Simulation summary

crystal, space group, system, method, remark, result
2H-molybdenum disulfide, -, "F(S) defect, 2H polytype, at the measured lattice, charge +1, atom: S with 3 Mo at 2.38 to 2.41 Å, 4.2 Å from the defect", r2SCAN ΔSCF, "such values missed their lab check, which had only other elements", core-level S 2p binding-energy shift (relative to the perfect crystal) 0.50 eV; initial-state part of the S 2p shift (relative to the perfect crystal) 0.51 eV; final-state (screening) part of the S 2p shift (relative to the perfect crystal) -0.01 eV
tungstenite (tungsten disulfide), "P63/mmc, #194", "Ti(W) defect, 2H polytype, at the measured lattice, charge -2, atom: S with 1 Ti at 2.40 Å and 2 W at 2.40 Å, 2.4 Å from the defect", PBEsol ΔSCF on r2SCAN geometries, "such values missed their lab check, which had only other elements", core-level S 2p binding-energy shift (relative to the perfect crystal) -1.42 eV
α-quartz silica, "P3221, #154", "S(O)–F(i) complex, charge -1, atom: S with 2 Si at 2.03 to 2.30 Å, part of the defect", HSE06 ΔSCF on r2SCAN geometries, "such values missed their lab check, which had only other elements", core-level S 2p binding-energy shift (relative to S on O's site at charge 0) -2.23 eV
diamond cubic silicon, "Fd-3m, #227", "S(Si)–S(Si) complex, charge +2, atom: S with 3 Si at 2.29 Å, part of the defect", HSE06 ΔSCF on r2SCAN geometries, "such values missed their lab check, which had only other elements; one k-point can split like atoms by about 0.3 eV; less sure, as charge may have moved towards the hole", core-level S 2p binding-energy shift (relative to S on Si's site at charge 0) 0.67 eV
zincite (zinc oxide), -, "Ag(Zn)–S(O) complex, charge +3, atom: S with 2 O at 1.62 Å, 1 Ag at 2.32 Å and 1 Zn at 2.71 Å, part of the defect", HSE06 ΔSCF on r2SCAN geometries, "such values missed their lab check, which had only other elements", core-level S 2p binding-energy shift (relative to S on O's site at charge 0) 5.56 eV
monoclinic hafnium oxide, -, "S(O) defect, charge +2, on the O site with 3 Hf at 2.04 to 2.14 Å, atom: S with 1 O at 1.72 Å and 5 Hf at 2.49 to 3.33 Å, part of the defect", HSE06 ΔSCF on r2SCAN geometries, "such values missed their lab check, which had only other elements", core-level S 2p binding-energy shift (relative to S on O's site at charge 0) 3.28 eV